According to r2SCAN+U, Np2K2O7 [Imma, #74] has an electrons per atom (filled shells, O 2p) of 4.5 and a band centre from the valence band top (filled shells, O 2p) of -2.12 eV. According to r²SCAN, InRh2U2 [P4/mbm, #127] has an electrons per atom (filled shells, In 5s) of 1.0, a band centre from the Fermi level (filled shells, In 5s) of -5.76 eV, an electrons per atom (filled shells, In 5p) of 1.9 and a band centre from the Fermi level (filled shells, In 5p) of -2.39 eV. According to r²SCAN, Mg2Ge (magnesium germanide) [P4/nmm, #129] has an electrons per atom (filled shells, Ge 4s) of 1.7, a band centre from the Fermi level (filled shells, Ge 4s) of -8.46 eV, an electrons per atom (filled shells, Ge 4p) of 4.4 and a band centre from the Fermi level (filled shells, Ge 4p) of -2.41 eV. At the r²SCAN level, AlGa2ScO6 [C2/c, #15] shows an electrons per atom (filled shells, Al 3p) of 0.6, a band centre from the valence band top (filled shells, Al 3p) of -3.78 eV, an electrons per atom (filled shells, O 2p) of 5.0 and a band centre from the valence band top (filled shells, O 2p) of -2.54 eV. At the r²SCAN level, Zn15Cu2Ba2 [R-3m, #166] shows an electrons per atom (filled shells, Ba 5p) of 6.0, a band centre from the Fermi level (filled shells, Ba 5p) of -13.16 eV, an electrons per atom (filled shells, Cu 3d) of 9.8, a band centre from the Fermi level (filled shells, Cu 3d) of -2.94 eV, an electrons per atom (filled shells, Zn 3d) of 10 and a band centre from the Fermi level (filled shells, Zn 3d) of -7.55 eV. According to r²SCAN, GaAu4Ag2 [Cmmm, #65] has an electrons per atom (filled shells, Ag 4d) of 9.9, a band centre from the Fermi level (filled shells, Ag 4d) of -4.52 eV, an electrons per atom (filled shells, Au 5d) of 9.7, a band centre from the Fermi level (filled shells, Au 5d) of -4.75 eV, an electrons per atom (filled shells, Ga 4s) of 1.4 and a band centre from the Fermi level (filled shells, Ga 4s) of -7.04 eV. At the r2SCAN+rVV10 level, Ni5SnS2 [I4/mmm] shows an electrons per atom (filled shells, S 3p) of 4.5 and a band centre from the Fermi level (filled shells, S 3p) of -4.58 eV. According to r²SCAN, HoAsSe [Pnma, #62] has an electrons per atom (filled shells, Ho 5d) of 2.0, an electrons per atom (filled shells, As 4s) of 1.7, a band centre from the Fermi level (filled shells, As 4s) of -10.85 eV, an electrons per atom (filled shells, As 4p) of 3.4, an electrons per atom (filled shells, Se 4p) of 4.6 and a band centre from the Fermi level (filled shells, Se 4p) of -2.80 eV. According to r²SCAN, Ga3RuLa [Pm-3m, #221] has an electrons per atom (filled shells, La 5d) of 2.4, a band centre from the Fermi level (filled shells, La 5d) of -2.44 eV, an electrons per atom (filled shells, La 4f) of 0.2, a band centre from the Fermi level (filled shells, La 4f) of -1.32 eV, an electrons per atom (filled shells, Ru 4d) of 7.4 and a band centre from the Fermi level (filled shells, Ru 4d) of -1.77 eV. At the r²SCAN level, Ti3VNi2 [Pmma] shows an electrons per atom (filled shells, Ti 3d) of 3.0, a band centre from the Fermi level (filled shells, Ti 3d) of -1.87 eV, an electrons per atom (filled shells, V 3d) of 4.0, a band centre from the Fermi level (filled shells, V 3d) of -1.41 eV, an electrons per atom (filled shells, Ni 3d) of 8.8 and a band centre from the Fermi level (filled shells, Ni 3d) of -2.53 eV. At the r2SCAN+rVV10 level, C9H6EuN3O7 [P-1, #2] shows an electrons per atom (filled shells, Eu 5d) of 1.1, a band centre from the valence band top (filled shells, Eu 5d) of -4.43 eV, an electrons per atom (filled shells, Eu 4f) of 6.2, a band centre from the valence band top (filled shells, Eu 4f) of -1.07 eV, an electrons per atom (filled shells, C 2p) of 2.2 and a band centre from the valence band top (filled shells, C 2p) of -5.72 eV. According to r²SCAN, CuY7S5 [Cmcm, #63] has an electrons per atom (filled shells, Y 4d) of 2.1, an electrons per atom (filled shells, Cu 3d) of 9.7, a band centre from the Fermi level (filled shells, Cu 3d) of -3.06 eV, an electrons per atom (filled shells, S 3p) of 4.6 and a band centre from the Fermi level (filled shells, S 3p) of -5.43 eV. According to r²SCAN, Pt3LaP [I4mm, #107] has an electrons per atom (filled shells, P 3p) of 3.5 and a band centre from the Fermi level (filled shells, P 3p) of -5.59 eV. At the r²SCAN level, TiVSnC [P-3m1] shows an electrons per atom (filled shells, Sn 5p) of 2.8, a band centre from the Fermi level (filled shells, Sn 5p) of -3.78 eV, an electrons per atom (filled shells, C 2p) of 3.4 and a band centre from the Fermi level (filled shells, C 2p) of -4.14 eV. At the r²SCAN level, Sn3PdLa2 [Cm, #8] shows an electrons per atom (filled shells, Sn 5s) of 1.4, a band centre from the Fermi level (filled shells, Sn 5s) of -7.41 eV, an electrons per atom (filled shells, Sn 5p) of 2.6 and a band centre from the Fermi level (filled shells, Sn 5p) of -2.50 eV. According to r²SCAN, ZnCaF4 [I4_1/amd, #141] has an electrons per atom (filled shells, Zn 3d) of 9.9, a band centre from the valence band top (filled shells, Zn 3d) of -2.67 eV, an electrons per atom (filled shells, F 2p) of 5.8 and a band centre from the valence band top (filled shells, F 2p) of -1.82 eV.